Task: estimate the r²SCAN result for Sn3Sr in R-3m, #166.
Answer: colour CIELAB (L*) 86, colour CIELAB (a*) 0.00, colour CIELAB (b*) 0.00 and colour CIELAB (C*) 0.00

Q: What does r²SCAN give for AsSi2Ti5 in I4/mcm, #140?
A: The colour CIELAB (L*) is 75, the colour CIELAB (a*) is -2, the colour CIELAB (b*) is 4 and the colour CIELAB (C*) is 4.

Q: What does r²SCAN give for FKNb4O5 in P4/mmm, #123?
A: The colour CIELAB (L*) is 72, the colour CIELAB (a*) is -11, the colour CIELAB (b*) is 20 and the colour CIELAB (C*) is 23.

Q: What does r²SCAN give for CoRhW2 in I4/mmm, #139?
A: The colour CIELAB (L*) is 84, the colour CIELAB (a*) is 0.00, the colour CIELAB (b*) is 3 and the colour CIELAB (C*) is 3.

Q: What does r²SCAN give for MoNb6Ru5 in Immm, #71?
A: The colour CIELAB (L*) is 82, the colour CIELAB (a*) is -2, the colour CIELAB (b*) is -2 and the colour CIELAB (C*) is 3.

Q: What does r²SCAN give for Cu3Sb4Sr2Zn in P-4m2, #115?
A: The colour CIELAB (L*) is 73, the colour CIELAB (a*) is -3, the colour CIELAB (b*) is -5 and the colour CIELAB (C*) is 6.

Task: estimate the r²SCAN result for GeNbZr in I4/mmm, #139.
Answer: colour CIELAB (L*) 79, colour CIELAB (a*) 1, colour CIELAB (b*) 5 and colour CIELAB (C*) 5

Task: estimate the r²SCAN result for MgPt3 in Cmmm, #65.
Answer: colour CIELAB (L*) 84, colour CIELAB (a*) 0.00, colour CIELAB (b*) 5 and colour CIELAB (C*) 5